DFT results

Formula, Case, Theory, Remark, Result
clean AlN(0001)-2×2 with Al adatoms, "neutral As atom on N's site, 1.00 nm² cell", r2SCAN+rVV10, this method missed its lab check; includes a rearrangement of the surface, segregation energy from the sixth atomic layer to the second atomic layer (negative if favourable) -2.88 eV; segregation energy from the sixth atomic layer to the fourth atomic layer (negative if favourable) -0.73 eV
clean GaAs(111)B(2×2) slab, "neutral Sn atom on Ga's site, 1.66 nm² cell", HSE06-D3(BJ)//r2SCAN+rVV10, r2SCAN+rVV10 missed its lab check, "6th-to-2nd-layer segregation energy, negative when segregation is favoured -0.53 eV; ΔE(6→4), negative when favorable -0.09 eV"